First-principles data

compound & symmetry & case & method & remark & result \\
\hline
Ga7N2P3As2 & P1 & neutral N interstitial, 28-site supercell & PBEsol & doubtful: the moment doesn't fit the electron count, so bands are partly filled on this k-mesh & total magnetization of the cell 0.592 μ_B; largest atomic spin magnetic moment 0.072 μ_B \\
zirconium telluride Zr2Te & C2/m & (100) face, 7.6 Å thick & HSE06 & - & calculated VBM–CBM gap 0.00 eV \\
InGaB2As4(010) surface & P1 & 3.7 Å thick & HISS & doubtful: it includes the strain energy of another functional's geometry & specific surface energy 0.50 J/m^2 \\
Mo-Co-Pt compound Mo2Co3Pt4 & C2/m & - & PBEsol & - & mean atomic volume 13.5 Å3/atom \\
Zr-Ru-Ni-In compound ZrRuNiIn & F-43m & - & BEEF-vdW & doubtful: it includes the strain energy of another functional's geometry & E_f -0.34 eV atom⁻¹ \\
magnesium beryllium selenide MgBeSe2 & P3m1 & - & r2SCAN & - & calculated lowest direct band-gap energy E_dir 3.348 eV \\
GaAl6P3As4 & P-1 & neutral P-on-As antisite (next to 5 Al and 1 Ga), vs. pure elements, 28 atoms/cell & r²SCAN+SOC & doubtful: it includes the strain energy of another functional's geometry & formation enthalpy -0.18 eV \\
LaRhGa & - & (10-10) film, about 12 Å thick (on the ordered crystal's own axes), with Y for the outermost La & HSE12s & - & work function φ 3.02 eV \\